DFT results

Compound  Space group  System  Functional  Result
monoclinic Mo3S2Te6Ti  Pm  Bi_{Mo} center (next to 2 S and 4 Te), sublattice concentration 1/6  rVV10  near-Fermi-level density of states (DOS, window half-width ≈ 0.4 eV) 0.628 states/eV per atom
D019 Ti3Sn  P63/mmc  Bi substituting for Sn, 1 in 6  LDA  near-Fermi-level density of states (DOS, window half-width ≈ 0.4 eV) 1.291 states/eV per atom
L12 Fe3Al  Pm-3m  Pd substituting for Fe, 16.7% Pd  WC  near-Fermi-level density of states (DOS, window half-width ≈ 0.4 eV) 0.701 states/eV per atom; spin polarization around the Fermi energy -45.10 %; cell spin magnetic moment 11.74 Bohr magnetons; highest spin magnetic moment among all atomic sites 2.455 Bohr magnetons
Nb3Ti5C8  R3m  B substituting for C (site 2 of 8), 4.17% B  r2SCAN  near-Fermi-level density of states (DOS, window half-width ≈ 0.4 eV) 0.249 states/eV per atom
trigonal Ag5Co4Cu3  P3m1  Fe_{Cu} center (site 3 of 3), Fe doping level: 11.1%  r2SCAN+rVV10  near-Fermi-level density of states (DOS, window half-width ≈ 0.4 eV) 0.542 states/eV per atom; spin polarization around the Fermi energy -51.00 %; cell spin magnetic moment 25.65 Bohr magnetons; highest spin magnetic moment among all atomic sites 3.112 Bohr magnetons
BAl3N2As2  Cm  -  PBEsol  near-Fermi-level density of states (DOS, window half-width ≈ 0.4 eV) 0.060 states/eV per atom
tetragonal Mo10PSi5  I422  Sb_{Si} center (next to 8 Mo and 2 P), sublattice concentration 1/15  HSE06  near-Fermi-level density of states (DOS, window half-width ≈ 0.4 eV) 0.547 states/eV per atom
hexagonal NbV2  P6_3/mmc  Mn_{V} center (6-fold site), sublattice concentration 1/24  PBEsol  near-Fermi-level density of states (DOS, window half-width ≈ 0.4 eV) 0.953 states/eV per atom